{"formula": "hexagonal Pb3CuY5", "sg": "P6_3/mcm", "xc": "PBE", "net magnetic moment [μB per atom]": 0.00}
{"formula": "L12 scandium trialuminide", "sg": "Pm-3m", "xc": "r2SCAN", "net magnetic moment [μB per atom]": 0.00}
{"formula": "cubic Pd3Ca", "sg": "Pm-3m", "xc": "BEEF-vdW", "net magnetic moment [μB per atom]": 0.00}
{"formula": "tetragonal CuNaSe", "sg": "P4/nmm", "xc": "PBE", "net magnetic moment [μB per atom]": 0.00}
{"formula": "alpha-lead(II) orthovanadate", "sg": "C2", "xc": "r2SCAN+rVV10", "net magnetic moment [μB per atom]": 0.00}
{"formula": "Rh4Ga5", "sg": "C2/m", "xc": "r2SCAN", "net magnetic moment [μB per atom]": 0.00}
{"formula": "monoclinic HfCaSiO5", "sg": "C2/c", "xc": "r2SCAN", "net magnetic moment [μB per atom]": 0.00}
{"formula": "Y2Ni2Ga", "sg": "Immm", "xc": "r2SCAN", "net magnetic moment [μB per atom]": 0.00}
{"formula": "Hf4NS", "sg": "P-6m2", "xc": "r2SCAN", "net magnetic moment [μB per atom]": 0.08}
{"formula": "cubic Ir6Gd2B", "sg": "Fm-3m", "xc": "r2SCAN", "remark": "the magnetic order is undecided", "net magnetic moment [μB per atom]": 0.00}
{"formula": "monoclinic titanium diphosphide", "sg": "C2/m", "xc": "r2SCAN", "net magnetic moment [μB per atom]": 0.00}
{"formula": "tetragonal barium imide", "sg": "I4mm", "xc": "r2SCAN+rVV10", "net magnetic moment [μB per atom]": 0.00}
{"formula": "cubic Co2ZrU", "sg": "Fm-3m", "xc": "r2SCAN", "net magnetic moment [μB per atom]": 0.23}
{"formula": "cubic tribarium tungstate", "sg": "Fm-3m", "xc": "r2SCAN", "net magnetic moment [μB per atom]": 0.00}
{"formula": "Be2PO3(BO3)", "sg": "P21", "xc": "r2SCAN", "net magnetic moment [μB per atom]": 0.00}
{"formula": "trigonal Mg2PoTe", "sg": "P3m1", "xc": "r2SCAN+rVV10", "net magnetic moment [μB per atom]": 0.00}
{"formula": "orthorhombic barium copper tin selenide", "sg": "Ama2", "xc": "r2SCAN", "net magnetic moment [μB per atom]": 0.00}
{"formula": "trigonal TaCoTe2", "sg": "P3m1", "xc": "r2SCAN", "net magnetic moment [μB per atom]": 0.00}
{"formula": "hexagonal AuKGe", "sg": "P6_3/mmc", "xc": "PBE", "net magnetic moment [μB per atom]": 0.00}
{"formula": "orthorhombic CsSiN2H", "sg": "Pca2_1", "xc": "r2SCAN+rVV10", "net magnetic moment [μB per atom]": 0.00}
{"formula": "Rh2PbTe", "sg": "P-6m2", "xc": "r2SCAN", "net magnetic moment [μB per atom]": 0.00}
{"formula": "monoclinic Hf8CaRb2N12", "sg": "C2/m", "xc": "r2SCAN", "net magnetic moment [μB per atom]": 0.00}
{"formula": "Pd8B", "sg": "Pmmm", "xc": "r2SCAN", "remark": "the magnetic order is undecided", "net magnetic moment [μB per atom]": 0.09}
{"formula": "monoclinic Cu9Rb2S6", "sg": "C2", "xc": "r2SCAN", "net magnetic moment [μB per atom]": 0.00}
{"formula": "rhombohedral Ac3KP2Te2", "sg": "R-3m", "xc": "r2SCAN+rVV10", "net magnetic moment [μB per atom]": 0.00}
{"formula": "rhombohedral Cs3C8", "sg": "R-3m", "xc": "r2SCAN", "net magnetic moment [μB per atom]": 0.00}
{"formula": "AgTaS3", "sg": "Cmcm", "xc": "r2SCAN", "net magnetic moment [μB per atom]": 0.00}
{"formula": "monoclinic ThK2S3", "sg": "C2/m", "xc": "r2SCAN+rVV10", "net magnetic moment [μB per atom]": 0.00}
{"formula": "monoclinic Au2Ag4CuPd2", "sg": "C2/m", "xc": "r2SCAN+rVV10", "net magnetic moment [μB per atom]": 0.00}
{"formula": "TaS2Cl2", "sg": "C2/m", "xc": "HSE06+D3", "net magnetic moment [μB per atom]": 0.00}
{"formula": "tetragonal cesium cadmium orthophosphate", "sg": "I-4", "xc": "r2SCAN+rVV10", "net magnetic moment [μB per atom]": 0.00}
{"formula": "cubic PbCdLi2", "sg": "F-43m", "xc": "r2SCAN", "net magnetic moment [μB per atom]": 0.00}